| formula | space group | case | theory | remark | result |
|---|---|---|---|---|---|
| monoclinic SrBiO₃ | - | (001)-oriented surface, O termination above 2 Sr, from the bulk band edges | HSE06 | - | E_vac − E_CBM 2.36 eV |
| Ba3Hf2S7 | I4/mmm | (101) surface, ending in half a plane of S over HfS, S and Ba, from the bulk band edges | HSE06 | - | ionization energy 5.64 eV |
| hafnium zirconium oxide HfZrO₄ | P2₁, monoclinic | (102)-oriented surface, ZrO termination above HfO, from the bulk band edges | HSE06 | - | ionization energy 7.62 eV |
| BaIn2Se4 | Fddd | Ba on In's site, site 32h at 0.09 0.3 0.25 | r²SCAN+rVV10 with HSE06 band edges | further charges may be stable | free-to-bound emission linewidth at 300 K (electron capture in charge state 0) 0.39 eV |
| Zn2Si2AsP3 | C2 | (100) surface, ending in half a plane of P over ZnSi, from the bulk band edges | HSE06 | - | ionization energy 6.07 eV |
| SrCaSe2 | P4/nmm | Ca vacancy | r²SCAN+rVV10 with HSE06 band edges | - | free-to-bound emission linewidth at 300 K (electron capture in charge state -1) 0.43 eV |
| sodium cadmium oxide Na₁₄Cd₂O₉ | P-3, trigonal | N-on-O substitution, at (0.04, 0.69, 0.66), Wyckoff 6g, synthesis conditions most conducive to this defect | r²SCAN with HSE06 band edges | - | formation energy at the VBM for charge state +1 2.25 eV; formation energy at the VBM for charge state 0 3.08 eV; formation energy at the VBM for charge state -1 5.64 eV |
| monoclinic HfO₂ | P2₁/c, monoclinic | Sr-on-Hf substitution adjacent to a Sr-on-Hf substitution | r2SCAN | - | metastable transition level ε(3-/4-) measured from the VBM 1.13 eV |